At the r2SCAN level, a random mixed crystal of Cr3Ge0.5Ir0.5 (#223) shows a mean nearest-neighbor Cr–Ge bond distance of 2.66 angstrom and a mean nearest-neighbor Cr–Ir bond distance of 2.65 angstrom.

At the r2SCAN+rVV10 level, a random mixed crystal of AgInSe0.75Te1.25 (#122) shows a mean nearest-neighbor Ag–Te bond distance of 2.77 angstrom, a mean nearest-neighbor Ag–Se bond distance of 2.65 angstrom, a mean nearest-neighbor In–Te bond distance of 2.79 angstrom and a mean nearest-neighbor In–Se bond distance of 2.62 angstrom.

At the r2SCAN+rVV10 level, a random alloy of Mg0.756Zn0.244Se (F-43m) shows a mean nearest-neighbor Mg–Se bond distance of 2.56 angstrom and a mean nearest-neighbor Zn–Se bond distance of 2.47 angstrom.

According to r2SCAN+rVV10, a random mixed crystal of Ag0.1Cu0.9InTe2 (#122) has a mean nearest-neighbor Cu–Te bond distance of 2.57 angstrom and a mean nearest-neighbor Ag–Te bond distance of 2.74 angstrom.

According to r2SCAN+rVV10, a random mixed crystal of MoSeS (#194) has a mean nearest-neighbor Mo–Se bond distance of 2.53 angstrom and a mean nearest-neighbor Mo–S bond distance of 2.41 angstrom.

According to r2SCAN, a random mixed crystal of Zr0.25Sc0.75B12 (#225) has a mean nearest-neighbor Zr–B bond distance of 2.75 angstrom and a mean nearest-neighbor Sc–B bond distance of 2.75 angstrom.

At the r2SCAN level, a random alloy of Co2Fe0.75Zr0.25Al (Fm-3m) shows a mean nearest-neighbor Co–Fe bond distance of 2.48 angstrom and a mean nearest-neighbor Co–Zr bond distance of 2.56 angstrom.

At the r2SCAN+rVV10 level, a random alloy of Ge0.75Pb0.25Se (Pnma) shows a mean nearest-neighbor Ge–Se bond distance of 2.56 angstrom and a mean nearest-neighbor Pb–Se bond distance of 2.87 angstrom.